DFT results

| crystal | system | method | remark | result |
|---|---|---|---|---|
| amorphous InGaZnO_x (In/Ga/Zn molar ratio 1/3/6) | O atom (bonded to 1 Ga and 2 Zn at 1.83 to 1.97 Å) (the higher in coupling of 2 such), melt-quench model no. 8, without defects | DFT (r2SCAN) | such values missed their lab check; a learned potential made the glass | electric quadrupole coupling constant C_Q of the O-17 nucleus 4.23 MHz; quadrupolar asymmetry parameter ηQ 0.25 |
| amorphous InGaZnO_x (In/Ga/Zn molar ratio 3/2/1) | O atom (of a hydroxyl; neighbours Ga at 2.04 Å (which has 5 O), Zn at 2.19 Å (5 O), In at 2.21 Å (7 O); H at 0.974 Å; 0.97 Å from the defect) at interstitial H (charge +1; as a hydroxyl; nearest metals Zn at 2.3 Å, Ga at 2.4 Å, In at 2.6 Å, Ga at 3.0 Å and In at 3.0 Å) | r2SCAN with half a core hole | such values missed their lab check; a learned potential made the glass | shift in the O K-edge absorption threshold with respect to the same atom without the defect 2.07 eV; O K-edge XAS centroid shift vs. the same atom in the defect-free structure 1.26 eV |